At the r²SCAN+U level, SrNiO3 [Pm-3m] shows an average Sr Bader charge of 1.63 e, an average Ni Bader charge of 1.51 e and an average O Bader charge of -1.05 e.

At the r2SCAN level, indium niobate [#30] shows an average In Bader charge of 2.04 e, an average Nb Bader charge of 2.87 e and an average O Bader charge of -1.23 e.

According to r2SCAN, vanadium nickel germanide (V2NiGe) [#11] has an average V Bader charge of 0.72 e, an average Ni Bader charge of -0.67 e and an average Ge Bader charge of -0.77 e.

At the r2SCAN level, intermetallic Pt5AlSn [#123] shows an average Pt Bader charge of -0.64 e, an average Al Bader charge of 2.21 e and an average Sn Bader charge of 1.01 e.

According to r2SCAN, NbSBr [#216] has an average Nb Bader charge of 1.53 e, an average S Bader charge of -0.92 e and an average Br Bader charge of -0.61 e.

According to r2SCAN, intermetallic LaPdZn2In [#44] has an average La Bader charge of 1.57 e, an average Pd Bader charge of -1.09 e, an average Zn Bader charge of -0.24 e and an average In Bader charge of 0.00 e.

According to r2SCAN, thorium platinum beryllium silicide (Th2Pt4BeSi3) [#115] has an average Th Bader charge of 1.96 e, an average Pt Bader charge of -1.89 e, an average Be Bader charge of 1.43 e and an average Si Bader charge of 0.74 e.

At the r2SCAN level, Mn4Ge2CN [P-3m1] shows an average Mn Bader charge of 1.02 e, an average Ge Bader charge of -0.53 e, an average C Bader charge of -1.44 e and an average N Bader charge of -1.59 e.

According to r2SCAN, Hf3PSe3 [#214] has an average Hf Bader charge of 1.84 e, an average P Bader charge of -2.06 e and an average Se Bader charge of -1.16 e.

According to r2SCAN, intermetallic HfCrIr2 [#123] has an average Hf Bader charge of 1.79 e, an average Cr Bader charge of 0.90 e and an average Ir Bader charge of -1.35 e.

At the r2SCAN level, ordered Ge0.0625Si0.9375 [#2] shows an average Ge Bader charge of -0.30 e and an average Si Bader charge of 0.02 e.

At the r²SCAN+U level, AgMnO3 [Im-3] shows an average Ag Bader charge of 1.12 e, an average Mn Bader charge of 1.95 e and an average O Bader charge of -1.02 e.

At the r2SCAN level, intermetallic TaRhPd2 [#123] shows an average Ta Bader charge of 1.58 e, an average Rh Bader charge of -0.58 e and an average Pd Bader charge of -0.50 e.

According to r2SCAN, silver rhodium molybdenum oxide (AgRhMo2O8) [#164] has an average Ag Bader charge of 0.77 e, an average Rh Bader charge of 1.64 e, an average Mo Bader charge of 2.72 e and an average O Bader charge of -0.98 e.

According to r2SCAN, FrMgPO4·6H2O [#216] has an average Fr Bader charge of 0.92 e, an average Mg Bader charge of 1.79 e, an average H Bader charge of 0.65 e, an average P Bader charge of 3.86 e and an average O Bader charge of -1.43 e.

At the r²SCAN+U level, yttrium plutonium oxide (YPu4O10) [#87] shows an average Y Bader charge of 2.27 e, an average Pu Bader charge of 2.54 e and an average O Bader charge of -1.24 e.

According to r2SCAN, scandium niobium aluminum carbide (Sc2Nb4Al3C3) [#15] has an average Sc Bader charge of 1.61 e, an average Nb Bader charge of 1.05 e, an average Al Bader charge of -0.56 e and an average C Bader charge of -1.91 e.

At the r²SCAN+rVV10 level, C3H10BaNO9P3 [#2] shows an average Ba Bader charge of 1.72 e, an average C Bader charge of -0.39 e, an average P Bader charge of 3.68 e, an average O Bader charge of -1.53 e, an average N Bader charge of -1.03 e and an average H Bader charge of 0.32 e.

At the r2SCAN level, SrAcON [#123] shows an average Sr Bader charge of 1.50 e, an average Ac Bader charge of 1.98 e, an average O Bader charge of -1.52 e and an average N Bader charge of -1.96 e.

According to r2SCAN, scandium titanium sulfide (ScTi2S4) [#12] has an average Sc Bader charge of 1.76 e, an average Ti Bader charge of 1.64 e and an average S Bader charge of -1.26 e.

At the r2SCAN level, RbKSi2O5 [P21/c] shows an average Rb Bader charge of 0.89 e, an average K Bader charge of 0.86 e, an average Si Bader charge of 3.32 e and an average O Bader charge of -1.68 e.

According to r²SCAN+rVV10, RaCaMgBi2 [Cmc21] has an average Ra Bader charge of 1.32 e, an average Ca Bader charge of 1.38 e, an average Mg Bader charge of 1.46 e and an average Bi Bader charge of -2.08 e.

According to r²SCAN+rVV10, Sr3SiCl2 [#71] has an average Sr Bader charge of 1.42 e, an average Si Bader charge of -2.40 e and an average Cl Bader charge of -0.94 e.

According to r2SCAN, BaPd2In [P63/mmc] has an average Ba Bader charge of 1.27 e, an average Pd Bader charge of -0.76 e and an average In Bader charge of 0.25 e.